We ran vdW-DF-cx on the (11-20) surface of In2GaAl2As5 (R3m) (4.1 Å film) and found that its calculated band gap is 1.83 eV.
When a neutral O vacancy defect (3-fold site) in ordered Zr0.75Ti0.25O2 (I-42m, tetragonal) (24-atom cell) is calculated with DFT-PBEsol, the mean outward shift of the defect site's first shell of neighbours is -0.020 Å and the largest shift of a host atom is 0.212 Å.
We ran DFT-PBEsol on the (111) surface of Nb3Sn (Pm-3m) (9.6 Å film) and found that its mean distance to the nearest neighbour is 2.847 Å, its distance between the film's outermost nuclei is 7.890 Å and its shortest distance between two atoms is 2.812 Å.
We ran DFT-PBE on ordered Pt2Si0.75Ge0.25 (P4/mmm, tetragonal) and found that its density of states within about 0.4 eV of the Fermi level is 0.277 states/eV per atom, its highest zone-centre vibration of the computed cell is 389.3 cm⁻¹ and its energy of mixing from Pt2Si and Pt2Ge in the I4/mmm structure is 3.271 meV/atom.
When ordered WSe1.5Te0.5 (Pmc21, orthorhombic) is calculated with PET-OMat-S+D3(BJ) (machine-learned potential), the shear modulus (Hill average) is 33.02 GPa, the Young's modulus (Hill average) is 81.71 GPa and the Poisson's ratio (Hill average) is 0.237.
We ran DFT-r2SCAN on Sb substituting for Ge in Pt2GeSi (Pmc21) (1 in 8) (remark: doubtful: it includes the strain energy of another functional's geometry) and found that its substitution energy is 1.03 eV.
We ran AM05 on Pt2Ti2GeSi (R3m, rhombohedral) (under -0.8% of biaxial strain in the (0001) plane ({111} on the underlying cubic axes)) and found that its calculated widest gap near the Fermi level is 0.821 eV and its calculated gap between filled and empty levels is 0.821 eV.
When hexagonal iron selenide is calculated with DFT (LDA), the density of states within about 0.4 eV of the Fermi level is 1.202 states/eV per atom, the spin polarisation near the Fermi level is -40.97 % and the largest spin moment on one atom is 2.004 μB.
We ran HSE06@PBE on the (110) surface of LiI (Fm-3m) (8.5 Å film) and found that its calculated smallest direct gap is 4.671 eV. Experiment gives bulk LiI (Fm-3m) a band gap of 6.0 eV.
When the (100) surface of HfO2 (P42/nmc) (5.4 Å film) is calculated with DFT-PBEsol, the electron affinity is 2.22 eV. As measured, HfO2 (phase not stated) has an electron affinity of 2.5 eV.
We ran PET-MAD-S 1.6+D3(BJ) (machine-learned potential) on an isolated sheet of CdTeMoO6 (P-421m, tetragonal) (1 layer) and found that its cleavage energy is 0.58 J/m2.
We ran DFT-PBE on Ag6SiSb (Pmm2, orthorhombic) and found that its density of states within about 0.4 eV of the Fermi level is 0.253 states/eV per atom.
When a (0001)-oriented Cd3Sc surface (P63/mmc, hexagonal) (4.8 Å film) is calculated with WC (remark: doubtful: it includes the strain energy of another functional's geometry), the surface energy is 1.07 J/m2.
When SnGeSi4O12 (C2) is calculated with HSE06@PBE, the calculated band gap is 4.96 eV.
When a (11-20)-oriented CrTiSb2 surface (P-3m1, trigonal) (6.1 Å film) is calculated with DFT-PBEsol, the surface energy is 1.43 J/m2.
We ran Stillinger-Weber (force field) on Hg2Cd2SeTe3 (R3m, rhombohedral) and found that its volume is 32.3 Å³/atom.